DFT results

When the gas-phase ion-pair formation e⁻ + GeH2Et2 → GeHEt2⁺ + H⁻ + e⁻ is calculated with PBE0-D3(BJ)//ωB97X-D3(BJ) (remark: not checked against measurements), the thermochemical threshold energy at 0 K is 9.42 eV. When the gas-phase dissociative ionization e⁻ + GeH2Et2 → GeH2Et + C2H5⁺ + 2 e⁻ is calculated with CCSD(T)//ωB97X-D3(BJ) (remark: not checked against measurements), the thermochemical threshold energy at 0 K is 11.33 eV. We ran r²SCAN-D4//ωB97X-D3(BJ) on the electron-impact fragmentation of ScCl$_{2}$I gas into the cation ScCl$_{2}$⁺ and the atomic anion I⁻ (remark: not checked against measurements) and found that its thermochemical threshold energy at 0 K is 7.74 eV. When the electron-impact fragmentation of CdCl$_{2}$ gas into the cation CdCl⁺ and the atomic anion Cl⁻ is calculated with CCSD(T)//ωB97X-D3(BJ) (remark: not checked against measurements), the thermochemical threshold energy at 0 K is 9.00 eV.